PBE+D3(BJ) gives In substituting for Mg in CdI2-type MgBr2 (P-3m1) (under -0.5% of biaxial strain in the (0001) plane, 11.1% In) an a of 3.795 Å, a unit cell dimension c of 6.343 Å, an average distance from the dopant site to its 6 nearest neighbors of 2.851 Å and a change in average atomic volume of 0.836 %.
PBE predicts that orthorhombic Zn3SO2 (Cmc21, #36) has an a of 10.44 Å, a unit cell dimension b of 5.970 Å, a unit cell dimension c of 5.619 Å, a calculated density of 4.936 g/cc, an average nearest-neighbor distance of 2.071 Å and a minimum nearest-neighbour distance of 2.017 Å.